DFT results

Q: What does r²SCAN give for cubic ScRuPtIn in No. 216?
A: The avg. Bader charge (Sc) is 1.61 e, the avg. Bader charge (Ru) is -0.77 e, the avg. Bader charge (Pt) is -1.41 e and the avg. Bader charge (In) is 0.58 e.

Q: What does r²SCAN+rVV10 give for orthorhombic Ba3O in No. 67?
A: The avg. Bader charge (Ba) is 0.49 e and the avg. Bader charge (O) is -1.46 e.